DFT results

crystal & case & method & remark & adsorption energy E_ads (negative = exothermic) [eV] \\
\hline
NO adsorbed on the α-cristobalite SiO2 (101) surface (4.9 single silanols nm⁻²) & molecular adsorption, coverage 0.61 nm⁻² & rev-vdW-DF2//r2SCAN+rVV10 & the same calculation in r2SCAN+rVV10 missed its lab check & -0.18 \\